Calculated properties

compound & space group & functional & calculated VBM–CBM gap [eV] \\
\hline
cubic cesium strontium manganese chloride (Cs₂SrMnCl₆) & Fm-3m, cubic & HSE06 & 5.8 \\
monoclinic rubidium lithium cadmium oxide (RbLiCd₃O₄) & Cm, monoclinic & HSE06 & 2.1 \\